With rVV10, we obtain for InSc3STe5 [Cm] (remark: without LO-TO splitting) a maximum zone-center phonon frequency (no LO-TO splitting) of 303 1/cm.